DFT results

Formula  Symmetry  System  Method  Remark  Result
a 2-atom Ir cluster on monolayer WS2  -  unreacted with the surface  rev-vdW-DF2  the same calculation in r2SCAN+rVV10 missed its lab check; rests on an intact structure that is metastable against reacting with the surface; the flat form isn't level  energy of the heaped or upright form less the flat-lying form 0.04 eV
bare WC(0001), ending in W  -  full inhibitor layer of aniline (bound by aniline → C6H6N* + ½ H2), 0.88 nm² supercell, coverage of 3.4 molecules/nm²  RPBE//r²SCAN+rVV10  r2SCAN+rVV10 missed its lab check on layers' densities and losses; another form of the layer is likelier  mean reaction energy per molecule 0.53 eV; reaction energy of putting back the most weakly held molecule 0.62 eV
dissociative electron ionisation of an isolated YBr molecule into Y⁺, neutral Br and 2 outgoing electrons  -  -  B2GP-PLYP-D3(BJ)//ωB97X-D3(BJ)  not checked against measurements; includes a large, rough spin-orbit shift; a ground state's spin is unsure  thermochemical threshold energy at 0 K 10.78 eV
reaction Mo((CH3)3CN)2(N(CH3)2)N* → Mo((CH3)3CN)2(N(CH3)2)* + N* on Mo/N-terminated β-Mo2N(001)  -  -  harmonic transition-state theory on RPBE//rev-vdW-DF2  the program warned about an electronic state  log10 of the forward rate constant in s⁻¹ (200 °C) 4.1; log10 of the forward rate constant in s⁻¹ (300 °C) 5.6; log10 of the forward rate constant in s⁻¹ (400 °C) 6.8; log10 of the backward rate constant in s⁻¹ (300 °C, per site at unit coverages) 3.7
diamond-cubic Ge  Fd$\bar{3}$m  interstitial hydrogen atom adjacent to a germanium vacancy, at the measured lattice, charge -1, atom: Ge with 1 H at 1.54 Å and 3 Ge at 2.43 to 2.44 Å, 1.5 Å from the defect  HSE06 ΔSCF on r²SCAN geometries  such values missed their lab check; the ground state's spin is unsure; one k-point can split like atoms by about 0.3 eV  core-level Ge 2p binding-energy shift (relative to the perfect crystal) -0.31 eV
gas-phase oxidative addition Rh(Me-amd)(CO) + Si2H6 → Rh(Me-amd)(SiH3)2(CO)  -  Me-amd: N,N'-dimethylacetamidinate  ωB97X-D3(BJ)  the bond is only partly broken in the product  Si-Si distance (broken bond, in the product) 2.78 Å; Si-Si Mayer bond order (broken bond, in the product) 0.25; Rh-Si distance (new bond in the product) 2.30 Å; Hirshfeld charge on the Rh in the product 0.24 e
an isolated pair of neutral Na and Bi atoms  -  lowest electronic state found, spin-unrestricted  scalar-relativistic r²SCAN  -  expectation value of S² (0.6 Å apart) 0.00; expectation value of S² (0.7 Å apart) 0.00; expectation value of S² (0.8 Å apart) 0.22; expectation value of S² (0.9 Å apart) 0.00; expectation value of S² (1 Å apart) 0.00; expectation value of S² (1.1 Å apart) 0.00
otherwise H-covered 3C-SiC(001)-2×1  -  reaction C2H2(g) → C2H2* (addition to dangling bonds; one C atom bonds to each site) at the two atoms of one dimer (bare Si and bare Si), 1.52 nm² cell  r²SCAN+rVV10  this method missed its lab check on barriers; a barrierless path may exist; the saddle may be that of another motion  activation barrier (from the adsorbed state) 0.00 eV; transition-state energy (relative to the separated reactants) -1.42 eV; reverse barrier 2.21 eV
an isolated pair of neutral Ge atoms  -  lowest electronic state found, relative to the separate atoms  scalar-relativistic LDA  not checked against measurements  interaction energy (0.25 Å apart) 10382.5 eV; interaction energy (0.3 Å apart) 6833.2 eV; interaction energy (0.35 Å apart) 4501.8 eV; interaction energy (0.4 Å apart) 3091.1 eV; interaction energy (0.45 Å apart) 2213.2 eV; interaction energy (0.5 Å apart) 1612.6 eV
SiO$_2$  P3$_1$21  α-quartz phase, under hydrostatic tensile stress  DFT (r2SCAN)  -  hydrostatic tensile stress (at 0.8% mean linear strain) 0.86 GPa; hydrostatic tensile stress (at 2% mean linear strain) 1.97 GPa; hydrostatic tensile stress (at 3% mean linear strain) 2.72 GPa; hydrostatic tensile stress (at 3.5% mean linear strain) 3.21 GPa; hydrostatic tensile stress (at 3.8% mean linear strain) 4.08 GPa
amorphous MoO3 with 4.1 OH per nm² (a model of molybdenum's native oxide)  -  reaction [C2H5O]* + Hf(NMe2)4 → NMe2* + [C2H5O]Hf(NMe2)3 (Hf(NMe2)4 = tetrakis(dimethylamido)hafnium) at a full inhibitor layer of ethanol (bound by EtOH + OH* → C2H5O* + H2O; 3.4 per nm²), less one molecule per cell,, 1.46 nm² cell, gas at 10 Pa  transition-state theory on optB88-vdW//r²SCAN+rVV10  not checked against measurements; a higher saddle may lie on the way; a structure isn't fully relaxed; from a constrained structure, not a true saddle; one patch of a glass that a learned potential made; with estimated vibrations  log10 of the net rate per site in s⁻¹, ignoring competing reactions (150 °C) 2.7; log10 of the net rate per site in s⁻¹, ignoring competing reactions (250 °C) 4.1; log10 of the net rate per site in s⁻¹, ignoring competing reactions (350 °C) 4.0
one Ti atom on suspended single-layer h-BN with a 21.8° tilt GB made of 5-7 rings, B-B bonded  -  -  HSE06+rVV10 on r²SCAN+rVV10 geometries  the same calculation in r2SCAN+rVV10 missed its lab check  binding energy (at its deepest site, against the free atom, positive if bound) 1.25 eV; energy relative to the free atom (at the transition state for passing through) 1.31 eV; energy relative to an adatom on the pristine sheet (at its deepest site) -0.55 eV; energy relative to an adatom on the pristine sheet (at the transition state for passing through) 2.00 eV
GaF3(01-12) at its fivefold site  -  ligand transfer F* + SiCl4 → Cl* + SiFCl3, which hands Cl to a top Ga atom (originally bonded to 5 F), 2.01 nm² cell  r²SCAN+rVV10  -  zero-point correction to the activation barrier (from the adsorbed state) 0.00 eV; zero-point correction to the transition-state energy (relative to the separated reactants) 0.02 eV; zero-point correction to the adsorption energy before reaction 0.02 eV; zero-point correction to the reaction energy (from the separated reactants to the separated products) 0.01 eV
amorphous In-Ga-Zn oxide (In:Ga:Zn = 1:2:1)  -  O atom (bonded to 1 In, 2 Ga and 1 Zn; 3.96 Å from the defect) at an O vacancy holding one H (charge +1; as H on metal; the missing O was bonded to 1 In and 2 Ga; nearest metals Ga at 1.9 Å, In at 2.0 Å, Ga at 2.9 Å, In at 3.1 Å and Zn at 3.3 Å)  DFT (r2SCAN)  not checked against measurements; a learned potential made the glass; includes a lasting rearrangement of the glass; without the cell's charged background, about 0.2 eV higher per unit of positive charge; with the core hole its sign may differ  initial-state O 1s binding-energy shift (relative to its element's mean in the defect-free film) 0.01 eV; initial-state O 1s binding-energy shift (relative to the same atom without the defect) 0.10 eV
C$_2$H$_4$/graphene (freestanding)  -  molecularly adsorbed at 0.77 per nm²  r²SCAN+rVV10  -  net Bader charge on the adsorbate 0.01 e; work function change on adsorption 0.02 eV
bare Cu(111)  -  inhibitor layer of imidazole (bound by imidazole → C3H3N2* + ½ H2), 1.48 nm² cell  optB88-vdW//r²SCAN+rVV10  r2SCAN+rVV10 missed its lab check on layers' densities and losses  saturation coverage (until sites run out or further molecules gain over 0.5 eV less than the first) 6.1 molecules per nm²
a-In–Ga–Zn–O with cation ratio In:Ga:Zn = 10:1:1  -  In atom (neighbours O at 2.07, 2.09, 2.12, 2.18 and 2.22 Å; nearest metal Zn at 3.30 Å; 2.28 Å from the defect) at an O vacancy (charge +2; the missing O was bonded to 3 In and 1 Zn; nearest metals Zn at 2.1 Å, In at 2.2 Å, In at 2.3 Å, In at 2.3 Å and Ga at 3.4 Å)  r²SCAN ΔSCF  not checked against measurements; a learned potential made the glass; without the cell's charged background, about 0.2 eV higher per unit of positive charge  core-level In 3d binding-energy shift (relative to its element's mean in the defect-free film) 0.25 eV
gas-phase reaction CH3CH2SH + cyclo[NHSiH2NHSiH2] → CH3CH2SSiH2NHSiH2NH2  -  second reactant: a molecular model of a silazane ring of two Si; surface modeled: silicon nitride  PW6B95-D3(BJ)//ωB97X-D3(BJ)  not checked against measurements; a structure keeps a stray imaginary mode  reaction enthalpy at 298 K -87.2 kJ/mol
EI fragmentation MgCl(OH) + e⁻ → [OH]⁺ + MgCl + 2e⁻ (gas phase)  -  -  ωB97M-V//ωB97X-D3(BJ)  not checked against measurements  thermochemical threshold energy at 0 K 17.63 eV
wurtzite GaN  P6$_3$mc  manganese at the gallium position, N↑ − N↓ equivalent to 4 μB at q = 0 and 5 μB at q = -1  DFT (r2SCAN)  such energies were too low in their lab check  vertical emission energy if radiative (electron capture at charge 0) 0.32 eV; vertical photoionization energy (electron release from charge -1) 1.51 eV; vertical emission energy if radiative (hole capture at charge -1) 0.85 eV; vertical photoionization energy (hole release from charge 0) 2.04 eV
amorphous In-Ga-Zn oxide (In:Ga:Zn = 4:1:1)  -  O atom (of a hydroxyl; neighbours In at 2.20 Å (which has 6 O), Zn at 2.23 Å (4 O), In at 2.33 Å (6 O); H at 0.974 Å; 0.97 Å from the defect) at interstitial H (charge +1; as a hydroxyl; nearest metals In at 2.6 Å, Zn at 2.6 Å, In at 2.7 Å, In at 2.8 Å and Ga at 3.2 Å)  r²SCAN ΔSCF  a learned potential made the glass; without the cell's charged background, about 0.2 eV higher per unit of positive charge  core-level O 1s binding-energy shift (relative to its element's mean in the defect-free film) 2.07 eV
O vacancy capturing one H in amorphous Ga-Zn-O (Ga:Zn = 1:2)  -  site average  DFT (r2SCAN)  a learned potential made the glass; not checked against measurements; leaves out levels buried in the valence band, so may be too shallow; some of its traps are shallow in r2SCAN, and may ionise in a larger cell  filled Kohn-Sham defect level relative to the conduction band minimum (charge -1) -0.51 eV
polar orthorhombic (Pca21) ZrO$_2$ with Sr on 3.12% of the cation sites and compensating vacancies on 1.56% of the O sites  -  (001) film, 0% epitaxial strain, one Zr$_{31}$SrO$_{63}$ SQS supercell  r²SCAN+rVV10  -  mean Born effective charge of Sr 2.65 e; mean Born effective charge of Zr 5.35 e; mean Born effective charge of O -2.67 e
a-In–Ga–Zn–O with cation ratio In:Ga:Zn = 1:3:2  -  O atom (bonded to 1 In and 2 Ga; 3.97 Å from the defect) at an O vacancy holding two H (charge +2; as one H on metal and a hydroxyl; the missing O was bonded to 1 Ga and 3 Zn; nearest metals Ga at 1.7 Å, Zn at 2.1 Å, Zn at 2.2 Å, Zn at 2.7 Å and Ga at 3.0 Å)  HSE06 on r²SCAN geometries  such values missed their lab check; a learned potential made the glass; includes a lasting rearrangement of the glass  quadrupole coupling C_Q of ¹⁷O 5.97 MHz
fluorinated α-Al2O3(0001), with 10.2 F per nm²  -  reaction AlI2* + F* + SiI4(g) → AlI3* + SiFI3(g) at a top Al atom (originally bonded to 3 F and 3 O), in a rebuilt form of the surface, 1.37 nm² cell  r²SCAN+rVV10  not checked against measurements; a state may be metastable; the starting site has a lower form; the surface has many rebuilt forms, and lower ones may exist  reaction energy of the ligand's uptake 0.96 eV
a-In–Ga–Zn–O with cation ratio In:Ga:Zn = 1:1:2  -  O atom (bonded to 2 In and 2 Zn; 2.04 Å from the defect) at an O vacancy holding one H (charge -1; as H on metal; the missing O was bonded to 2 In and 2 Zn; nearest metals In at 1.7 Å, Zn at 1.9 Å, Zn at 2.0 Å, Zn at 2.6 Å and Zn at 3.3 Å)  DFT (r2SCAN)  such values missed their lab check; a learned potential made the glass; it may ionize in a larger cell; metals trap two of the electrons, and in HSE06 such forms are almost never as stable as charge +1; includes a lasting rearrangement of the glass  quadrupole coupling C_Q of ¹⁷O 1.75 MHz; field-gradient asymmetry η 0.47
a-In–Ga–Zn–O with cation ratio In:Ga:Zn = 3:1:2  -  O atom (bonded to 3 In and 1 Zn at 2.06 to 2.24 Å), pristine structure from quench run 1  LAK on r²SCAN geometries  such values missed their lab check; a learned potential made the glass; the sign means little, as η is near 1  quadrupole coupling C_Q of ¹⁷O 1.19 MHz
bare TiN(100) surface  -  Cl atom (bonded to Mo) of intact adsorbed MoCl5, adsorbed at an areal density of 0.86/nm²  RPBE ΔSCF on r²SCAN+rVV10 geometries  not checked against measurements; may be in another magnetic state; a charge-transfer final state, so the main line may lie higher  core-level Cl 2p3/2 binding-energy shift (relative to Cl bonded to H in gaseous HCl, after adding the adsorbate-free surface's work function) -7.48 eV
hcp Re (11$\bar{2}$6)[1$\bar{1}$00] symmetric tilt boundary  -  -  DFT (r2SCAN)  this method missed its lab check  grain boundary energy 1.587 J/m²; excess volume per area 0.16 Å
cleavage of adsorbed Si$_2$Cl$_6$ into 2 surface-bound SiCl$_3$ fragments on the silicon-terminated (011) surface of PtSi (unit cell with b < a < c)  -  -  r²SCAN+rVV10//rev-vdW-DF2  not checked against measurements  reaction energy (each species adsorbed separately) -2.02 eV
bare W(110) surface  -  reaction Mo(C6H6)2 → C12H11Mo* + H* (by C-H scission) at a full inhibitor layer of bis(dimethylamino)dimethylsilane (bound by SiMe2(NMe2)2 → SiC4H12N* + C2H6N*; 1.3 per nm²), 10 Pa gas pressure, 1.48 nm² cell  transition-state theory on optB88-vdW//r²SCAN+rVV10  not checked against measurements; the inhibitors move aside, over an unknown barrier; with estimated vibrations  Arrhenius activation energy of the reaction from the adsorbed state (250 °C) 0.88 eV; log10 of the rate constant of the reaction from the adsorbed state in s⁻¹ (250 °C) 3.5; log10 of the reverse rate constant in s⁻¹ (250 °C) 7.8
interstitial molecular O$_2$ in amorphous InGaZnO$_4$ quenched at 3 K/ps  -  -  DFT (r2SCAN)  a learned potential made the glass; not checked against measurements, and a related check on crystals missed  standard deviation over sites beside voids of the effective correlation energy U 0.23 eV